Computed values

At the DFT-LDA level, K4AuBr2Cl (space group P2/m) shows a formation energy from the elements of -1.7 eV per atom.
According to r²SCAN+rVV10, K4 O3 Pd2 S3 (space group Cm) has a formation energy from the elements of -0.9 eV per atom.
As measured, BiAsO4 (phase not stated) has a formation enthalpy of -795.21 kJ/mol (298.15 K). According to r²SCAN+rVV10, tetrarooseveltite (bismuth(III) arsenate) has a formation energy from the elements of -1.5 eV per atom.
At the SCAN level, Bi2 Cd2 Ra1 (space group P-3m1) shows a formation energy from the elements of -0.5 eV per atom.